DFT results

| crystal | space group | method | result |
|---|---|---|---|
| LaRuRh2B | #123 | r2SCAN meta-GGA | resistivity times mean free path along worst axis 13.0 ×10⁻¹⁶ Ω m² |
| CaPd2AsP | I4mm | r2SCAN meta-GGA | resistivity times mean free path along worst axis 16.8 ×10⁻¹⁶ Ω m² |
| Mg2Pd4Ga3 | C2/m | r2SCAN meta-GGA | resistivity times mean free path along worst axis 15.3 ×10⁻¹⁶ Ω m² |
| Zr4SnN2S | #187 | r2SCAN meta-GGA | resistivity times mean free path along worst axis 29.8 ×10⁻¹⁶ Ω m² |
| TmCu2Ge2 | #139 | r2SCAN meta-GGA | resistivity times mean free path along worst axis 20.4 ×10⁻¹⁶ Ω m² |
| Ti2Ni3Zn2 | #166 | r2SCAN meta-GGA | resistivity times mean free path along worst axis 21.6 ×10⁻¹⁶ Ω m²; spin polarisation of current 1 % |
| BaPdAuZn | R3m | r2SCAN meta-GGA | resistivity times mean free path along worst axis 47.1 ×10⁻¹⁶ Ω m² |
| Sr2Zn5In | #63 | r2SCAN meta-GGA | resistivity times mean free path along worst axis 35.9 ×10⁻¹⁶ Ω m² |
| TiCo5 | #65 | r2SCAN meta-GGA | resistivity times mean free path along worst axis 16.4 ×10⁻¹⁶ Ω m²; spin polarisation of current 10 % |
| SrCaNi8Sn4 | I422 | r2SCAN meta-GGA | resistivity times mean free path along worst axis 20.3 ×10⁻¹⁶ Ω m² |
| YPd15In4 | #123 | r2SCAN meta-GGA | resistivity times mean free path along worst axis 27.9 ×10⁻¹⁶ Ω m² |
| Sr2Zn4SnGe3 | P-4m2 | r2SCAN meta-GGA | resistivity times mean free path along worst axis 210 ×10⁻¹⁶ Ω m² |
| Y2InSn | #123 | r2SCAN meta-GGA | resistivity times mean free path along worst axis 17.7 ×10⁻¹⁶ Ω m² |
| Hf2NbMn8Al | P3m1 | r2SCAN meta-GGA | resistivity times mean free path along worst axis 57.9 ×10⁻¹⁶ Ω m² |
| La6As3P2S | C2/m | r2SCAN+rVV10 | resistivity times mean free path along worst axis 44.2 ×10⁻¹⁶ Ω m² |
| Zr5TiCo6 | #12 | r2SCAN meta-GGA | resistivity times mean free path along worst axis 52.4 ×10⁻¹⁶ Ω m² |